* a Σ5(310) grain boundary in W with P in hole 3: DFT-r2SCAN GB segregation energy E$_{seg}$ per defect -3.12 eV, grain boundary excess energy -0.75 J m⁻², GB excess volume 0.733 Å
* P diffusion (q = +1) along Si⁴⁺–O–Si⁴⁺ in a-SiO$_2$ (model A, crossing 5, ∠Si–O–Si = 125°): DFT-HSE06 formation energy E$_f$ with respect to the atom in crystalline silicon and a host of the same charge -1.56 eV, energy difference for the hop (final minus initial) 0.150 eV, activation energy for migration 2.35 eV
* Σ13(134) grain boundary in Ir with C at interstitial site 3, F at the roomy substitutional site and N at the tight substitutional site: r2SCAN (our DFT code, on a learned potential's structure, mesh ang: 32) GB segregation energy E$_{seg}$ per defect -0.75 eV, grain boundary excess energy 0.91 J m⁻²
* in-film P-on-Si substitution with 4 Ti and 5 Si neighbours at the a-Ti$_{0.50}$Si$_{0.50}$-on-Si contact (site 8, wide sample 4): HSE06 (VASP, unrelaxed) segregation energy E$_{seg}$ from the bulk -0.35 eV, change in electron Schottky barrier height 0.006 eV
* C jump along Si⁰–Si³⁺–O at Si(110)/SiO$_2$ (model H, entry 17, d_Si–Si = 2.34 Å, θ_Si–O–Si = 129°): HSE06 (CP2K, on relaxed structures, auxiliary basis: admm-tz2p) formation energy E$_f$ relative to the atom in bulk crystalline Si 1.94 eV
* Mo Σ5(310) grain boundary with C at interstitial site 1: DFT-r2SCAN GB segregation energy E$_{seg}$ per defect -2.49 eV, grain boundary excess energy -0.7 J m⁻², GB excess volume 0.434 Å, grain boundary specific resistivity 1.695 fΩ m²
* O-covered Cu(111) prepared by dosing 10 L of O$_2$ at 450 K: r2SCAN (VASP) E$_{ad}$ of the most recently adsorbed O atoms -1.71 eV, mean adsorption energy of oxygen -1.76 eV
* Sn hopping along O-Si⁴⁺-O in amorphous SiO2 with an oxygen vacancy (around 9: Si-O-Si 118° and 126°): DFT-HSE06 (remark: the structure didn't stay intact) formation energy E$_f$ relative to the atom in bulk crystalline Si 4.70 eV
* substitutional Sn on Si site 2 (1 Ge and 3 Si neighbors) in layer 3 of the a-Ti$_{0.33}$(Si,Ge)0.67/Si$_{0.5}$Ge$_{0.5}$ interface (sample 4): HSE06 with spin–orbit coupling segregation energy E$_{seg}$ from the bulk -0.09 eV, change in electron Schottky barrier height 0.037 eV
* As for Si in plane 4 (site 1, with 4 Si as neighbours) at a contact of amorphous Ti0.50Si0.50 on Si, sample 3: HSE06 with spin–orbit coupling segregation energy E$_{seg}$ from the bulk -0.15 eV, change in electron Schottky barrier height -0.391 eV
* formation of H$_3$CH$_2$Si–AlCl–Cl by insertion of AlCl into H$_3$CH$_2$Si–Cl: CCSD(T) at the basis limit precursor complex binding energy 14.46 kJ/mol, insertion activation energy ΔE‡ 76.88 kJ/mol, ΔE$_{rxn}$ -122.68 kJ/mol
* amorphous Ti$_{0.50}$Ge$_{0.50}$ contact on Ge (sample 3) with B in place of the Ge atom at site 5 in the film (adjacent to 5 Ti and 3 Ge): r2SCAN (VASP, unrelaxed, k points: 2) segregation energy E$_{seg}$ from the bulk -0.1 eV, change in electron Schottky barrier height 0.036 eV
* O* on the Pt(111)-supported Rh monolayer with -1.3% applied strain: HSE06 (our DFT code, free layers: 2, k points: 16, layers: 6) O adsorption energy at 1/4 ML coverage -2.67 eV, change in surface work function upon adsorption of 1/4 ML 0.92 eV
* oxygen on Ir_ML/Pt/Os(0001): HSE06 (our DFT code, free layers: 2, k points: 12, layers: 4) O adsorption energy at 1/4 ML coverage -2.29 eV, change in surface work function upon adsorption of 1/4 ML 0.27 eV
* Si migration along the Si⁰–Si²⁺–O path at the Si(001)/SiO$_2$ interface under +1.4% strain (model B, entry 46, Si–Si = 2.34 Å, ∠Si–O–Si = 150°): HSE06 (CP2K, on relaxed structures, auxiliary basis: admm-tz2p) formation energy E$_f$ relative to the atom in bulk crystalline Si 4.52 eV
* H$_3$CH$_2$Si–OH bond insertion by GaCl: CCSD(T) (PySCF, basis: cc-pV(T+d)Z) precursor complex binding energy 31.66 kJ/mol